Simulation summary

Formula; Symmetry; Case; Method; Cell volume per atom [Å^3/atom]
BiSbSeTe₂; R3m; (0001) biaxial strain, ε = +0.75%; PBE+D3(BJ); 30.9
Sn₂ZnMg₃O₈; R3̄m; -; DFT (PBEsol); 11.4
AlGaIn₂O₆; P6̄m2; (112̄0) biaxial strain, ε = -1%; MACE-MPA-0 (machine-learned potential); 11.5
AlGa₃PAs₃; Amm2; uniaxial [010] strain of +1.6%; DFT-LDA; 21.8